According to GGA-PBEsol, CoAg (R-3m) (+2.25% uniaxial strain along [0001], other dimensions held) has a net magnetic moment of 0.86 μB per atom.
According to GGA-PBEsol, an atomically thin sheet of ReW2S5Se has a net magnetic moment of 0.04 μB per atom.
According to GGA-PBEsol, rhombohedral SnFe6LiGe3 (R3m) ((0001) plane strained biaxially by -2.4%) (remark: doubtful) has a net magnetic moment of 0.86 μB per atom.
According to BLYP, rhombohedral NiPd (R-3m) has a net magnetic moment of 0.51 μB per atom.
According to GGA-PBE, hexagonal Li2Ti (P63/mmc) (remark: doubtful) has a net magnetic moment of 0.77 μB per atom.
According to GGA-PBEsol, tetragonal Pt2FeMn (P4/mmm) (remark: not the ground state) has a net magnetic moment of 1.69 μB per atom.
At the r²SCAN level, C14 Laves phase TiFe2 (P63/mmc) (-1.6% biaxial strain in the (0001) plane) (remark: doubtful) shows a net magnetic moment of 0.99 μB per atom.
According to r²SCAN, tetragonal Ni2LaLiF8 (I422) has a net magnetic moment of 0.33 μB per atom.